Simulation summary

[r2SCAN] YMgAl (Imma): resistivity ρ at 300 K = 25 micro-ohm cm